Calculated properties

At the hybrid DFT (HSE06) level, V_N near the Al0.5Ga0.5N/GaN(0001) interface, with the Al0.5Ga0.5N pseudomorphic (GaN (000-1) N-face against Al0.5Ga0.5N, interface 2, 6.2 Å into GaN, site bonded to 4 Ga) (remark: one site in one model; this method missed its lab check) shows an isotropic 69Ga hyperfine splitting constant of the atom bearing the most spin density, in the +2 charge state of 72.8 MHz. According to hybrid DFT (HSE06), the nitrogen-vacancy–fluorine complex near the interface of HfO2-capped GaN(0001) (1.5 Å inside GaN from interface 1, HfO2/GaN on the (0001) Ga face) (remark: one site in one model; this method missed its lab check) has an isotropic 69Ga hyperfine splitting constant of the atom bearing the most spin density, in the +1 charge state of 2282.9 MHz. At the hybrid DFT (HSE06) level, a Ga vacancy near the Al2O3/In0.5Ga0.5As(110) interface (9.1 Å toward the In0.5Ga0.5As interior from interface 2, at the lower (110) face of In0.5Ga0.5As against Al2O3, 4 As neighbour shell) (remark: one site in one model; the defect moves or rebonds away from this site; this method missed its lab check) shows an isotropic 69Ga hyperfine splitting constant of the atom bearing the most spin density, in the 0 charge state of 1625.3 MHz.